Q: What does mBEEF give for C54-titanium disilicide (biaxial ε_∥ = -1.6%, (100) plane)?
A: The DOS near E_F (about ±0.2 eV) is 0.332 states/eV per atom.

Task: estimate the MEAM (force field) result for V₂Pd [Fd-3m] (remark: without LO-TO splitting).
Answer: highest-frequency Γ mode without LO–TO splitting 321 1/cm

Q: What does optB88-vdW give for Cu₂RuBr₆ [R-3]?
A: The net magnetic moment μ is 0.2 μ_B/atom.

Task: estimate the r2SCAN+D3(BJ) result for SrLi₂GeS₂Se₂ [C2] (biaxial ε_∥ = +1%, (001) plane).
Answer: mean high-frequency relative permittivity 4.878 and directionally averaged long-wavelength refractive index 2.208

Q: What does mBEEF give for ordered Hg₀.₈Zn₀.₂S₀.₈Se₀.₂ [R3m]?
A: The enthalpy of formation is -0.3 eV/atom.

Task: estimate the mBJ result for ordered NiZr₀.₅Ti₀.₅O₃ [R3].
Answer: net magnetic moment μ 0.4 μ_B/atom

Q: What does PBEsol+SOC give for Si₂Ge₃C [Imm2]?
A: The DOS near E_F (about ±0.2 eV) is 0.044 states/eV per atom.

Q: What does PBEsol give for ordered In₀.₂Ga₀.₈P [Imm2]?
A: The harmonic average of the effective mass of holes over crystal directions is 0.219 m0, the VRH shear modulus G is 47.60 GPa, the modulus of elasticity (Hill average) is 119.2 GPa, the Poisson's ratio (Voigt–Reuss–Hill average) is 0.253 and the Vickers hardness H_V from an empirical formula is 7.187 GPa.

Task: estimate the PBEsol result for BaAl₃Si [I4mm].
Answer: single-crystal elastic constant C33 96.47 GPa, single-crystal elastic constant C44 56.02 GPa, maximum zone-centre phonon frequency ω_max of the modelled cell 339.0 1/cm, Poisson's ratio (Voigt–Reuss–Hill average) 0.255, v_L (polycrystal) 5.323 km/s and transverse acoustic velocity v_T in polycrystalline form 3.051 km/s

Q: What does r2SCAN+D3(BJ) give for CaMgSn₂O₆ [R3]?
A: The mean high-frequency relative permittivity is 3.608, the directionally averaged long-wavelength refractive index is 1.900 and the signed birefringence (n_ε − n_ω) is -0.099.

Task: estimate the MACE-MPA-0 (machine-learned potential) result for ditantalum silicide (Ta₂Si) [I4/mcm] (+2.4% axial strain along [100] at fixed cross-section).
Answer: strain energy per atom 11.20 meV/atom and uniaxial stress σ (positive in tension) 9.033 GPa

Q: What does r²SCAN give for LiNbO3-type magnesium metastannate?
A: The average volume per atom is 11 Å^3/atom.

Q: What does PBEsol give for TaNiAl2 [P4/mmm]?
A: The single-crystal elastic constant C13 is 132.4 GPa, the single-crystal elastic constant C33 is 223.8 GPa, the single-crystal elastic constant C44 is 124.6 GPa, the directionally averaged bare plasma frequency is 4.701 eV, the intraband plasma energy for polarisation parallel to the basal plane is 4.976 eV and the c-axis Drude plasma frequency is 4.097 eV.

Task: estimate the r²SCAN result for LuInS₂ [R3m] (keeping the LuInSe₂ lattice).
Answer: min. optical phonon freq. at Γ (imag. as negative) 35.25 1/cm

Q: What does BEEF-vdW give for ordered BaAcO₂I₀.₅Br₀.₅ [Amm2]?
A: The average volume per atom is 28 Å^3/atom.

Q: What does r²SCAN give for ScIrGa₂ [Cmcm]?
A: The average volume per atom is 17 Å^3/atom.

Q: What does LDA give for PrYO2 [R-3m]?
A: The net magnetic moment μ is 0.5 μ_B/atom.

Q: What does MS2 give for scandium monotelluride (ScTe) [P6₃/mmc] (P = 1.5 GPa)?
A: The DOS near E_F (about ±0.2 eV) is 0.517 states/eV per atom.

Q: What does TPSSh give for MgZn3Se3Te [P3m1]?
A: The theoretical minimum direct energy gap is 1.386 eV.

Q: What does PBEsol0 give for BeCdSeTe [Pmm2] (uniaxial strain ∥ [001]: +1.5%)?
A: The theoretical minimum direct energy gap is 2.347 eV.

Task: estimate the rev-vdW-DF2 result for Ti₂GaN [R-3m] (P = 10 GPa).
Answer: DOS near E_F (about ±0.2 eV) 0.379 states/eV per atom and mean magnitude of the group velocity on the Fermi surface 3.566 10⁵ m/s

Q: What does HSE06 give for LaRuNiP2 [I-4m2] (remark: without LO-TO splitting)?
A: The highest-frequency Γ mode without LO–TO splitting is 391 1/cm.

Q: What does PBEsol give for Sc₂AsO₂ [I4/mmm]?
A: The DOS near E_F (about ±0.2 eV) is 0.130 states/eV per atom, the VRH shear modulus G is 31.79 GPa, the modulus of elasticity (Hill average) is 85.84 GPa, the single-crystal elastic constant C11 is 179.2 GPa, the single-crystal elastic constant C12 is 100.2 GPa and the single-crystal elastic constant C13 is 36.96 GPa.

Q: What does LDA give for In₄BiSb₃ [I4mm] (P = 2 GPa)?
A: The average volume per atom is 27 Å^3/atom.

Q: What does r²SCAN give for CsNaPdH₂ [I4mm] (biaxial ε_∥ = +1.5%, (001) plane)?
A: The lattice constant a is 3.998 Å, the cell parameter along the c axis is 14.41 Å, the mass density is 3.812 g/cc, the avg. NN distance r_NN is 2.172 Å, the minimum distance from H to its nearest neighbors is 1.659 Å and the longest H bond length in the first coordination shell is 1.686 Å.

Q: What does PET-OMat-S (machine-learned potential) give for AgHg₂GaS₄ [I-42m] (biaxial ε_∥ = -1%, (001) plane)?
A: The strain energy per atom is 0.777 meV/atom and the average in-plane stress (tensile positive) is -0.515 GPa.

Q: What does HSE06 give for Ga₂CrN₃ [C2/m]?
A: The average volume per atom is 9 Å^3/atom.

Q: What does r²SCAN give for 4H-SiC [P63mc] (+2.4% uniaxial strain along [11-20], other dimensions held)?
A: The strain energy per atom is 9.273 meV/atom and the uniaxial stress σ (positive in tension) is 11.84 GPa.

Q: What does PBEsol give for Ca₂SiAl [Cmcm]?
A: The electrical resistivity at 300 K is 32 μΩ-cm.

Q: What does PBEsol+SOC give for CsAcTe₂ [P6₃/mmc]?
A: The theoretical minimum direct energy gap is 1.835 eV.

Q: What does r2SCAN+SOC give for CuRhPt₂Al₄ [P4mm]?
A: The DOS near E_F (about ±0.2 eV) is 0.338 states/eV per atom.

Q: What does PET-OMat-S (machine-learned potential) give for ZrTiRh [P4/nmm]?
A: The enthalpy of formation is -0.6 eV/atom.